First-principles data

| formula | space group | system | functional | remark | interstitial H–vacancy binding energy without zero-point correction (positive = attractive) [eV] | E_b of interstitial H to the vacancy (with ZPE, E_b > 0 for attraction) [eV] |
|---|---|---|---|---|---|---|
| niobium diboride | P6/mmm | V_Nb–H complex, H at a site neighboring 1 B | r2SCAN | not checked against measurements; the real crystal is probably full of vacancies, unlike this ideal one | 1.08 | 1.12 |